First-principles data

With DFT (PBEsol), we obtain for a neutral vacancy on the lanthanum sublattice (site 2 of 2) in La5GaTe8 (I-4) (28-atom supercell, referenced to the pure elements) a formation energy of 5.4 eV.
Calculations on a neutral vacancy on the cobalt sublattice in Fe2CoGe (P4/mmm) (32-atom supercell, referenced to the pure elements) with PET-OMat-S (machine-learned potential) yield a formation energy of 0.9 eV.
With HSE06+D3(BJ), we obtain for a neutral F interstitial in BiSF (Pnma) (24-atom cell, from the pure elements) (remark: doubtful: it includes the strain energy of another functional's geometry) a formation energy of -0.3 eV.
With hybrid DFT (HSE06), we obtain for a neutral tellurium-on-niobium antisite (next to 3 Nb, 1 Se and 5 Te) in Nb4GaTe6Se2 (Imm2) (26-atom supercell, referenced to the pure elements) (remark: doubtful: it includes the strain energy of another functional's geometry) a formation energy of 2.7 eV.
With rev-vdW-DF2, we obtain for a neutral molybdenum-on-tellurium antisite (site 2 of 4) in W2TiMoTe8 (P-6m2) (36-atom supercell, referenced to the pure elements) (remark: doubtful: it includes the strain energy of another functional's geometry) a formation energy of 3.6 eV.
With DFT (PBEsol), we obtain for a neutral vacancy on the barium sublattice in BaPtP2 (P2/m) (32-atom supercell, referenced to the pure elements) a formation energy of 3.4 eV.
With DFT (PBEsol), we obtain for a neutral vacancy on the tellurium sublattice (site 1 of 3) in ordered CdS0.25Te0.75 (R3m) (32-atom supercell, referenced to the pure elements) a formation energy of 2.6 eV.
Calculations on a neutral vacancy on the indium sublattice (site 7 of 7) in ordered In0.875Al0.125As0.625Sb0.375 (Pm) (32-atom supercell, referenced to the pure elements) with DFT (r2SCAN) yield a formation energy of 2.9 eV.